{"compound": "monoclinic Fe3Pt4Ni2", "space_group": "C2/m, #12", "method": "SevenNet-0 (machine-learned potential)", "lowest zone-center optical phonon frequency (negative if imaginary) [cm-1]": 56.96}
{"compound": "Au4Cu5Zn", "space_group": "C2/m", "method": "PBEsol", "lowest zone-center optical phonon frequency (negative if imaginary) [cm-1]": 55.96}
{"compound": "cubic SrReF6", "space_group": "Fm-3m, #225", "method": "SevenNet-0+D3(BJ) (machine-learned potential)", "lowest zone-center optical phonon frequency (negative if imaginary) [cm-1]": 39.16}
{"compound": "monoclinic Sr2GeNAs", "space_group": "P21/m, #11", "method": "PET-MAD-S 1.6 (machine-learned potential)", "lowest zone-center optical phonon frequency (negative if imaginary) [cm-1]": 72.90}
{"compound": "tetragonal K2NaNbSe4", "space_group": "I-42m, #121", "method": "PBEsol", "lowest zone-center optical phonon frequency (negative if imaginary) [cm-1]": 60.17}
{"compound": "FeCo4", "space_group": "P-3m1", "method": "r2SCAN", "lowest zone-center optical phonon frequency (negative if imaginary) [cm-1]": -51.25}
{"compound": "monoclinic Ti2V2C3", "space_group": "C2/m, #12", "method": "PET-OMat-S (machine-learned potential)", "lowest zone-center optical phonon frequency (negative if imaginary) [cm-1]": 259.2}
{"compound": "orthorhombic YSc2N3", "space_group": "Pmmn, #59", "method": "PBEsol", "lowest zone-center optical phonon frequency (negative if imaginary) [cm-1]": 132.1}